First-principles data

GGA-PBE predicts that LiCd2Ge [F-43m, No. 216] (at 1.5 GPa) has a volume of 19 Å^3/atom.
GGA-PBE gives BaCaSn2O6 [P4/mmm] a volume of 14 Å^3/atom.
MACE-MPA-0 (machine-learned potential) gives NiCo3Ru3 [R3m, No. 160] (+3% uniaxial strain along [0001]) an energy relative to the unstrained structure of 11.78 meV/atom and a σ_uniaxial (tensile > 0) of 9.866 GPa.
GGA-PBE predicts that AgIn5Te3 [P-62m, No. 189] has a mean density of states in a window of roughly ±0.2 eV centred on EF of 0.359 states/eV per atom.
MACE-MPA-0 (machine-learned potential) gives ordered NbAs0.5P1.5 [Cm, No. 8] (-1.5% uniaxial strain along [001]) a volume of 16 Å^3/atom.
GGA-PBEsol predicts that ordered AlAs0.25Sb0.75 [R3m, No. 160] has a volume of 28 Å^3/atom.
GGA-PBEsol predicts that CoRu [R-3m, No. 166] (remark: not the ground state) has a volume of 12 Å^3/atom.
rigid-ion Morse (force field) predicts that ordered Zr0.5Ti0.5O2 [Pmn21, No. 31] has a volume of 19 Å^3/atom.
LAK gives Pb4SnSe5 [I4/mmm] (+2% biaxial strain in the (001) plane) a volume of 32 Å^3/atom.
GGA-PBEsol predicts that GeSi2N4 [Pm, No. 6] (-2.4% biaxial strain in the (100) plane) has a calculated VBM–CBM gap of 3.5 eV.
GFN1-xTB (tight binding) gives Mo2WTaSe8 [Pmm2, No. 25] (+1.2% biaxial strain in the (010) plane) a mean density of states in a window of roughly ±0.4 eV centred on EF of 0.309 states/eV per atom, an energy relative to the unstrained structure of 2.944 meV/atom and an avg. in-plane stress (+ = tension) of 2.030 GPa.
PBE+D3 gives ordered AlTe0.5Se0.5 [R3m, No. 160] (remark: without LO-TO splitting) an ω_max(Γ) of 445 cm^-1.